compound & symmetry & functional & remark & top optical phonon [cm-1] \\
\hline
La$_{2}$In$_{2}$Ge & Cmcm, #63 & MACE-MPA-0 (machine-learned potential) & without LO-TO splitting & 182 \\